First-principles data

hexagonal Fe11O16 (P6_3mc, hexagonal)
functional: a test of r2SCAN+U's magnetic order (no splitting calculated)
remark: not an altermagnet
mean AM spin splitting at the HSE06 level: 0.000 eV

monoclinic SrFe2O4 (P2_1, monoclinic)
functional: hybrid DFT (HSE06)
mean AM spin splitting at the HSE06 level: 0.015 eV

InOsO4 (P2/c)
functional: a test of r2SCAN's magnetic order (no splitting calculated)
remark: not an altermagnet
mean AM spin splitting at the HSE06 level: 0.000 eV

orthorhombic NaNiPO4 (Fdd2, orthorhombic)
functional: hybrid DFT (HSE06)
mean AM spin splitting at the HSE06 level: 0.048 eV

monoclinic La4Ti2O9 (P2/c, monoclinic)
functional: a test of r2SCAN+U's magnetic order (no splitting calculated)
remark: not an altermagnet
mean AM spin splitting at the HSE06 level: 0.000 eV

orthorhombic VO2 (Pmn2_1, orthorhombic)
functional: a test of r2SCAN+U's magnetic order (no splitting calculated)
remark: not an altermagnet
mean AM spin splitting at the HSE06 level: 0.000 eV

orthorhombic Na6NiO4 (Cmc2_1, orthorhombic)
functional: a test of r2SCAN+U's magnetic order (no splitting calculated)
remark: not an altermagnet, but too close in energy to one to be ranked
mean AM spin splitting at the HSE06 level: 0.000 eV

CoBrCl (I212121)
functional: a study of an altermagnet's splitting in HSE06 (with r2SCAN+U's k-mesh correction)
remark: from a coarse k-mesh
mean AM spin splitting at the HSE06 level: 0.062 eV

cubic V5SiO8 (F-43m, cubic)
functional: hybrid DFT (HSE06)
mean AM spin splitting at the HSE06 level: 0.040 eV

orthorhombic CsRbCu4F12 (Pmn2_1, orthorhombic)
functional: a test of r2SCAN+rVV10's magnetic order (no splitting calculated)
remark: not an altermagnet
mean AM spin splitting at the HSE06 level: 0.000 eV

tetragonal CsVSe2 (I4_122, tetragonal)
functional: a test of r2SCAN+rVV10's magnetic order (no splitting calculated)
remark: not an altermagnet, but too close in energy to one to be ranked
mean AM spin splitting at the HSE06 level: 0.000 eV

orthorhombic Sr2MnN3 (Cmcm, orthorhombic)
functional: a test of r2SCAN's magnetic order (no splitting calculated)
remark: not an altermagnet
mean AM spin splitting at the HSE06 level: 0.000 eV